First-principles data

Q: What does DD-PBE0 on HSE06 geometries give for substitutional Ga on the P site (GaP) in cubic InP (space group F-43m) (charge +3, spin 1/2, about Cs symmetry, nucleus: P with 4 In at 2.51 to 2.58 Å, 4.52 Å from the atom with the most spin, mean of 2 alike) (remark: this charge is never the stable one; the isotropic part lacks core polarization)?
A: The isotropic ³¹P hyperfine coupling a is 32.2 MHz and the axial ³¹P hyperfine coupling b (A∥ = a + 2b) is 16.3 MHz.

Q: What does PBEsol on HSE06 geometries give for substitutional Hg on the Ga site (HgGa) in zinc-blende GaP (charge 0, spin 1/2, about Cs symmetry, nucleus: P with 4 Ga at 2.35 to 2.37 Å, 3.76 Å from the atom with the most spin) (remark: probably depends on the cell's size; sensitive to the k-mesh; the isotropic part lacks core polarization; in a test radical the isotropic part was over 25% off the all-electron value)?
A: The isotropic ³¹P hyperfine coupling a is 8.52 MHz and the axial ³¹P hyperfine coupling b (A∥ = a + 2b) is 9.40 MHz.